HSE06 predicts that the point defect Co_La^{×} in LaRh2CoB [P4/mmm] (supercell size: 30 atoms) has a density of states within about 0.4 eV of the Fermi level of 0.282 states/eV per atom, a spin polarisation near the Fermi level of -27.73 %, a net spin moment of the cell of 11.81 μB and a largest spin moment on one atom of 2.592 μB.
PBEsol gives Cu2MnGeTe4 [Fmm2] a volume of 26.8 Å³ per atom.
r2SCAN predicts that the (101) surface plane of Ag3Cu7 [P4/mmm] (11.2 Å thick film) has a mean distance to the nearest neighbour of 2.524 Å, a distance between the film's outermost nuclei of 10.39 Å and a shortest distance between two atoms of 2.390 Å.
vdW-DF-cx gives the point defect Te_Pb^{×} (site 1 of 5) in Pb5CdSe3Te3 [Pmm2] (24-atom supercell, referenced to the pure elements) (remark: doubtful: it includes the strain energy of another functional's geometry) a defect formation energy of 2.13 eV.
r2SCAN gives the (010) surface plane of ordered Hg0.5Zn0.5S [Pmc2_1] (13.8 Å thick film) a surface energy of 0.26 J/m².
r2SCAN gives the (11-20) surface of Co3Cu [R-3m] (7.4 Å film) a mean distance to the nearest neighbour of 2.372 Å, a distance between the film's outermost nuclei of 6.131 Å and a shortest distance between two atoms of 2.327 Å.
CAM-B3LYP predicts that K3NO3 [I4cm] has a calculated gap between filled and empty levels of 4.517 eV.
SevenNet-l3i5 (machine-learned potential) predicts that monoclinic BaIrO3 [C2/m] has an energy of formation of -1.60 eV per atom.
PBEsol+DMFT gives Mo substituting for Ta in B-Ta2O5 [C2/c] (12.5% Mo) a largest lasting moment of a d shell in the paramagnet of 0.864 μB and a largest instantaneous moment of a d shell of 1.641 μB.
HISS gives Ti6Cu4InPb5 [Amm2] a calculated band gap of 0.00 eV.
HSE06 predicts that the (11-20) surface plane of Sc4Zn3Al [R-3m] (9.4 Å thick film) has a calculated band gap of 0.00 eV.
r2SCAN predicts that the (001) surface of RbInPo [Cmcm] (11.0 Å film) has a surface energy of 0.30 J/m².
r2SCAN gives the (100) surface plane of La3B2N4 [Immm] (5.4 Å thick film) a mean distance to the nearest neighbour of 1.764 Å, a distance between the film's outermost nuclei of 3.950 Å and a shortest distance between two atoms of 1.343 Å.
rev-vdW-DF2 gives the point defect V_Hf^{×} (site 3 of 3) in Hf3Ta2S2Se8 [Cm] (30-atom supercell, referenced to the pure elements) (remark: doubtful: it includes the strain energy of another functional's geometry) a defect formation energy of 5.35 eV.
HSE03 gives the (100) surface plane of KNa2VO4 [I-42m] (11.5 Å thick film) an ionization potential of 6.91 eV.
vdW-DF3-opt2 predicts that the point defect Sc_Sn^{×} in YScSn [P4/nmm] (24-atom supercell, referenced to the pure elements) (remark: doubtful: it includes the strain energy of another functional's geometry) has a defect formation energy of 3.03 eV.
HSE06 gives RbAu3Se2 [P-3m1] an energy of formation of -0.52 eV per atom.
PBEsol predicts that a neutral Cd vacancy (site 1 of 2) in CdSnSe2 [P-1] (24-atom cell) has a calculated gap between filled and empty levels of 0.000 eV.
HSE06 gives the (100) surface plane of Sr4Sb2N [I4/mmm] (5.0 Å thick film) (remark: doubtful: it includes the strain energy of another functional's geometry) a surface energy of 0.56 J/m².
PBEsol gives ZrGeSi2O8 [Pm] a volume of 9.4 Å³ per atom.
PBEsol predicts that the (10-10) surface plane of Cu2Al [P-3m1] (10.7 Å thick film) has a density of states within about 0.2 eV of the Fermi level of 0.337 states/eV per atom.
PBEsol gives the point defect O_i^{×} in Zr5In3 [P6_3/mcm] (supercell size: 32 atoms) a density of states within about 0.4 eV of the Fermi level of 0.957 states/eV per atom.
PBEsol predicts that Cr2In4SeS7 [Cm] has a net moment of 0.45 μB per atom.
r²SCAN+SOC predicts that the (010) surface plane of LaPdZn2Si [Imm2] (8.6 Å thick film) has a work function of 3.49 eV.
PBEsol gives the (010) surface of NiAuSn4 [P21/c] (12.7 Å film) a surface energy of 0.51 J/m².
EV93 predicts that Ba12Sr10CaMg [C2/m] has a density of states within about 0.4 eV of the Fermi level of 1.591 states/eV per atom.
r²SCAN+SOC predicts that the (100) surface plane of YbCuAs2 [P4/nmm] (9.7 Å thick film) has a work function of 4.43 eV.
PBEsol gives Pb substituting for Zr (site 1 of 2) in Hf3Zr4TaN8 [R-3m] (1 in 8) a density of states within about 0.4 eV of the Fermi level of 0.334 states/eV per atom.
rSCAN predicts that Pd3TeS2 [R32] (remark: doubtful: it includes the strain energy of another functional's geometry) has an energy of formation of -0.24 eV per atom.
HSE06 predicts that the (001) surface plane of RuIr [Pmma] (4.7 Å thick film) has a work function of 5.40 eV.
HSE06 gives the (11-20) surface of Au2AgZn [R-3m] (4.3 Å film) a calculated band gap of 0.00 eV.
r2SCAN predicts that the (001) surface of KAl2NbO6 [C2/c] (5.7 Å film) has a calculated band gap of 4.33 eV.